DFT results

Q: What does r²SCAN+rVV10 give for amorphous Ta89La11 oxide (remark: a learned potential made the glass)?
A: The high-frequency relative permittivity (ε∞) is 4.19 and the ε_static is 18.9.

Q: What does r²SCAN+rVV10 give for melt-quenched amorphous SiO2-ZnO-B2O3 (39.8 mol% ZnO and 4.7 mol% B2O3, balance SiO2) (remark: a learned potential made the glass)?
A: The high-frequency relative permittivity (ε∞) is 2.56 and the ε_static is 6.18.

Task: estimate the r²SCAN+rVV10 result for melt-quenched amorphous Zr0.8La0.2O1.9 (remark: a learned potential made the glass).
Answer: high-frequency relative permittivity (ε∞) 4.61 and ε_static 25.2

Q: What does r²SCAN+rVV10 give for melt-quenched amorphous SiO2-SrO-Al2O3 (22.1 mol% SrO and 10.5 mol% Al2O3, balance SiO2) (remark: a learned potential made the glass)?
A: The high-frequency relative permittivity (ε∞) is 2.40 and the ε_static is 6.93.

Q: What does r²SCAN+rVV10 give for melt-quenched amorphous Al0.54La0.46OxNy (N/(N+O) = 0.14) (remark: a learned potential made the glass)?
A: The high-frequency relative permittivity (ε∞) is 3.84 and the ε_static is 17.8.

Q: What does r²SCAN+rVV10 give for melt-quenched amorphous Hf0.85Al0.15OxNy (N/(N+O) = 0.22) (remark: a learned potential made the glass)?
A: The high-frequency relative permittivity (ε∞) is 4.87 and the ε_static is 21.6.

Q: What does r²SCAN+rVV10 give for melt-quenched amorphous Si0.89Al0.11OxNy (N/(N+O) = 0.85) (remark: a learned potential made the glass)?
A: The high-frequency relative permittivity (ε∞) is 3.91 and the ε_static is 9.00.

Task: estimate the r²SCAN+rVV10 result for melt-quenched amorphous B0.44N0.41H0.08C0.07 (ρ = 2.928 g/cm³) (remark: a learned potential made the glass; the glass is under strong stress).
Answer: high-frequency relative permittivity (ε∞) 5.17 and ε_static 8.34

Q: What does r²SCAN+rVV10 give for melt-quenched amorphous Sn0.56Ga0.23In0.21O1.78 (remark: a learned potential made the glass)?
A: The high-frequency relative permittivity (ε∞) is 4.11 and the ε_static is 13.8.

Q: What does r²SCAN+rVV10 give for amorphous Si75Ti25 oxide (remark: a learned potential made the glass)?
A: The high-frequency relative permittivity (ε∞) is 2.56 and the ε_static is 5.30.

Q: What does r²SCAN+rVV10 give for melt-quenched amorphous Hf0.73Si0.27O2 (remark: a learned potential made the glass)?
A: The high-frequency relative permittivity (ε∞) is 3.73 and the ε_static is 14.0.

Task: estimate the r²SCAN+rVV10 result for melt-quenched amorphous ZrO2-Al2O3-Y2O3 (19.9 mol% Al2O3 and 12.6 mol% Y2O3, balance ZrO2) (remark: a learned potential made the glass).
Answer: high-frequency relative permittivity (ε∞) 4.03 and ε_static 17.4

Task: estimate the r²SCAN+rVV10 result for amorphous Si53Ca47 oxide (remark: a learned potential made the glass).
Answer: high-frequency relative permittivity (ε∞) 2.64 and ε_static 8.60

Q: What does r²SCAN+rVV10 give for melt-quenched amorphous Zn0.63In0.37O1.185 (remark: a learned potential made the glass)?
A: The high-frequency relative permittivity (ε∞) is 4.51 and the ε_static is 14.0.

Q: What does r²SCAN+rVV10 give for amorphous Sb36Te34Se30 (remark: a learned potential made the glass)?
A: The high-frequency relative permittivity (ε∞) is 15.5 and the ε_static is 50.0.

Q: What does r²SCAN+rVV10 give for melt-quenched amorphous Al0.76Zr0.18Si0.06O1.62 (remark: a learned potential made the glass)?
A: The high-frequency relative permittivity (ε∞) is 3.12 and the ε_static is 10.0.

Q: What does r²SCAN+rVV10 give for melt-quenched amorphous Ge25Sb15Se60 (remark: a learned potential made the glass)?
A: The high-frequency relative permittivity (ε∞) is 8.70 and the ε_static is 17.1.

Task: estimate the r²SCAN+rVV10 result for melt-quenched amorphous Si0.69Al0.31OxNy (N/(N+O) = 0.65) (remark: a learned potential made the glass).
Answer: high-frequency relative permittivity (ε∞) 3.60 and ε_static 8.41

Q: What does r²SCAN+rVV10 give for melt-quenched amorphous HfO2-La2O3-SiO2 (21.2 mol% La2O3 and 10.9 mol% SiO2, balance HfO2) (remark: a learned potential made the glass)?
A: The high-frequency relative permittivity (ε∞) is 4.11 and the ε_static is 23.5.

Task: estimate the r²SCAN+rVV10 result for melt-quenched amorphous Ge35Se39Si26 (remark: a learned potential made the glass).
Answer: high-frequency relative permittivity (ε∞) 11.0 and ε_static 15.5

Task: estimate the r²SCAN+rVV10 result for melt-quenched amorphous Se94Sn6 (remark: a learned potential made the glass).
Answer: high-frequency relative permittivity (ε∞) 7.55 and ε_static 9.55

Q: What does r²SCAN+rVV10 give for melt-quenched amorphous La0.8Ti0.2O1.6 (remark: a learned potential made the glass)?
A: The high-frequency relative permittivity (ε∞) is 4.35 and the ε_static is 25.3.

Task: estimate the r²SCAN+rVV10 result for melt-quenched amorphous SiO2-P2O5-Al2O3 (17 mol% P2O5 and 8.8 mol% Al2O3, balance SiO2) (remark: a learned potential made the glass).
Answer: high-frequency relative permittivity (ε∞) 2.24 and ε_static 4.25

Task: estimate the r²SCAN+rVV10 result for melt-quenched amorphous B2O3-MgO-SiO2-CaO (34.2 mol% B2O3, 17.4 mol% SiO2 and 13.4 mol% CaO, balance MgO) (remark: a learned potential made the glass).
Answer: high-frequency relative permittivity (ε∞) 2.49 and ε_static 6.48